DFT results

Calculations on Ag replacing Si in sinoite (disilicon dinitride oxide) with HSE06 hybrid DFT yield a r_min(Ag–O), charge state q = -2 of 1.99 angstrom, an off-centre displacement of the Ag atom at charge -2 of 0.51 angstrom, a r_min(Ag–O), charge state q = -3 of 2.05 angstrom and an off-centre displacement of the Ag atom at charge -3 of 0.73 angstrom.

Calculations on Ag replacing La in hexagonal lanthanum oxide with DD-RSH-CAM yield a r_min(Ag–O), charge state q = +2 of 1.97 angstrom, an off-centre displacement of the Ag atom at charge +2 of 1.01 angstrom, a r_min(Ag–O), charge state q = +1 of 2.10 angstrom, an off-centre displacement of the Ag atom at charge +1 of 0.88 angstrom, a r_min(Ag–O), charge state q = -2 of 2.34 angstrom and an off-centre displacement of the Ag atom at charge -2 of 0.28 angstrom.

With DD-RSH-CAM, we obtain for Ag replacing Ga in β-gallium oxide (#12) (at the 4i position with 6 O nearest neighbours at 2.00 Å on average) (remark: this charge state isn't settled) a r_min(Ag–O), charge state q = -1 of 2.06 angstrom, an off-centre displacement of the Ag atom at charge -1 of 0.03 angstrom, a r_min(Ag–O), charge state q = -2 of 2.22 angstrom and an off-centre displacement of the Ag atom at charge -2 of 0.30 angstrom.

With HSE06 hybrid DFT, we obtain for interstitial Ag in rutile TiO2 (P42/mnm) (remark: the guest may have taken a host atom's site) a r_min(Ag–O), charge state q = +2 of 1.98 angstrom.

With HSE06 hybrid DFT, we obtain for Ag replacing Hf in monoclinic hafnium oxide (#14) a r_min(Ag–O), charge state q = +1 of 1.94 angstrom, an off-centre displacement of the Ag atom at charge +1 of 0.28 angstrom, a r_min(Ag–O), charge state q = 0 of 1.95 angstrom, an off-centre displacement of the Ag atom at charge 0 of 0.27 angstrom, a r_min(Ag–O), charge state q = -1 of 1.94 angstrom and an off-centre displacement of the Ag atom at charge -1 of 0.71 angstrom.

With HSE06 hybrid DFT, we obtain for Ag replacing Mg in rock-salt magnesium oxide (remark: this charge state isn't settled) a r_min(Ag–O), charge state q = +2 of 2.01 angstrom, an off-centre displacement of the Ag atom at charge +2 of 0.00 angstrom, a r_min(Ag–O), charge state q = +1 of 2.15 angstrom, an off-centre displacement of the Ag atom at charge +1 of 0.00 angstrom, a r_min(Ag–O), charge state q = 0 of 2.16 angstrom and an off-centre displacement of the Ag atom at charge 0 of 0.00 angstrom.

With HSE06 hybrid DFT, we obtain for Ag replacing In in rhombohedral indium gallium zinc oxide (ZnInGaO₄) (#160) a r_min(Ag–O), charge state q = -1 of 2.19 angstrom, an off-centre displacement of the Ag atom at charge -1 of 0.03 angstrom, a r_min(Ag–O), charge state q = -2 of 2.38 angstrom and an off-centre displacement of the Ag atom at charge -2 of 0.18 angstrom.